DFT results

Task: estimate the r2SCAN+rVV10 result for CsPbF3 (No. 62).
Answer: net magnetic moment 0.00 μB/atom